r2SCAN meta-GGA run on TiNi4Au (F-43m, no. 216), neutral vacancy on the Au sublattice (VAu), 24-atom cell finished: DOS within ~0.4 eV of E_F = 0.798 states/eV per atom
r2SCAN+SOC run on Ba2Zn4AlSn3 (P-4m2, no. 115), neutral Sn-on-Zn antisite (SnZn) (site 1 of 3), 30-atom cell finished: DOS within ~0.4 eV of E_F = 0.261 states/eV per atom
HSEsol run on Fe6CoPt2Ni (P4mm, no. 99) finished: DOS within ~0.4 eV of E_F = 0.365 states/eV per atom, spin polarization P close to the Fermi level = -43.34 %, largest single-site spin moment (m_max) = 3.466 μ_B
HSE06 hybrid DFT run on LaPd4Al (Cmmm, no. 65), Hf-for-La substitution (HfLa), 1 in 6 finished: DOS within ~0.4 eV of E_F = 0.322 states/eV per atom
DFT (PBEsol) run on ZrMnGa5 (P4/mmm, no. 123), Al-for-Ga substitution (AlGa) (12-fold site), 1 in 20 finished: DOS within ~0.4 eV of E_F = 0.530 states/eV per atom, spin polarization P close to the Fermi level = -30.92 %
DFT (PBEsol) run on BaAu3Bi3 (P6_3/m, no. 176), neutral Ba-on-Bi antisite (BaBi), 28-atom cell finished: DOS within ~0.4 eV of E_F = 0.387 states/eV per atom
DFT (PBEsol) run on RhPdCu6 (P4/mmm, no. 123), neutral vacancy on the Cu sublattice (VCu) (next to 8 Cu and 4 Rh), 32-atom cell finished: DOS within ~0.4 eV of E_F = 0.729 states/eV per atom
HSE06 hybrid DFT run on face-centered cubic Pd, substitutional Sb (SbPd), 1 in 27 finished: DOS within ~0.4 eV of E_F = 1.153 states/eV per atom
DFT (PBEsol) run on HfPtNiZn (F-43m), neutral Pt vacancy, 32-atom cell finished: DOS within ~0.4 eV of E_F = 0.595 states/eV per atom
HISS run on Sc6IrAg5 (C2/m, no. 12), neutral Ir-on-Ag antisite (IrAg) (site 2 of 3), 36-atom cell finished: DOS within ~0.4 eV of E_F = 0.507 states/eV per atom
HSE06 hybrid DFT run on NbPt8 (I4/mmm, no. 139), neutral vacancy on the Pt sublattice (VPt) (next to 1 Nb and 11 Pt), 27-atom cell finished: DOS within ~0.4 eV of E_F = 0.605 states/eV per atom
r2SCAN meta-GGA run on TiMoC (R3m), Nb substituting for Mo (site 2 of 2), 1 in 8 finished: DOS within ~0.4 eV of E_F = 0.727 states/eV per atom